amorphous InGaZnO4, In atom (bonded to 5 O; 2.92 Å from the defect) at interstitial H (charge +1; as a hydroxyl; nearest metals Ga at 2.4 Å, In at 2.5 Å, In at 2.7 Å, In at 2.9 Å and In at 3.0 Å) / LAK on r²SCAN geometries (remark: such values missed their lab check, which had only other elements; a learned potential made the glass; the sign means little, as η is near 1) / C_Q (e²qQ/h) of ¹¹⁵In 284 MHz